Within perturbation theory (r²SCAN), BiAlTe (space group Pnma, No. 62) (temperature: 600, bands: hse06, carriers: electrons, doping: 19) is found to have an electronic permittivity, as AMSET was given it of 10.5. CdHfN₂ (space group P3m1, No. 156) was studied in r2SCAN meta-GGA, where its bulk modulus equals 181 GPa.